The H–Sc complex (H(i)–Sc(Hf)) in m-hafnia (charge +1, spin 1/2, about C1 symmetry, nucleus: O with 1 H at 1.84 Å, 2 Hf at 2.05 to 2.18 Å and 1 Sc at 2.11 Å, 2.69 Å from the atom with the most spin) was studied in hybrid DFT (HSE06), where its Np↑ − Np↓ in the atom's PAW sphere equals 0.064 electrons. Within hybrid DFT (HSE06), the Zr–Hf complex (Zr(Al)–Hf(Al)) in α-aluminum oxide (charge +1, spin 1/2, about C3 symmetry, nucleus: O with 2 Al at 1.86 to 1.87 Å, 1 Hf at 2.13 Å and 1 Zr at 2.18 Å, 2.18 Å from the atom with the most spin, mean of 3 alike) is found to have a Np↑ − Np↓ in the atom's PAW sphere of 0.016 electrons. The vacancy–Be complex (V(Al)–Be(Al)) in aluminum nitride (charge -1, spin 3/2, about Cs symmetry, nucleus: N with 1 Be at 1.76 Å and 2 Al at 1.87 Å, with the most spin) was studied in hybrid DFT (HSE06) (remark: a state with opposed spins is lower; the ground state is unsure), where its Np↑ − Np↓ in the atom's PAW sphere equals 0.502 electrons. The N–Ca complex (N(O)–Ca(Zr)) in monoclinic zirconium dioxide (charge +2, spin 1/2, on the O site with 3 Zr at a mean 2.09 Å, about C1 symmetry, nucleus: O with 1 N at 1.37 Å and 3 Zr at 2.27 to 2.39 Å, 1.37 Å from the atom with the most spin) was studied in hybrid DFT (HSE06), where its Np↑ − Np↓ in the atom's PAW sphere equals 0.080 electrons.